DFT results

1. 3C-SiC [F-43m], Sc on Si's site, 3C polytype, charge 0, spin 1/2, about C3v symmetry, nucleus: C with 3 Si at 1.87 Å and 1 Sc at 2.17 Å, with the most spin: PBEsol on HSE06 geometries isotropic ¹³C hyperfine coupling a 32.4 MHz, axial ¹³C hyperfine coupling b (A∥ = a + 2b) 35.8 MHz, net spin on the atom (in its Voronoi cell) 0.376 electrons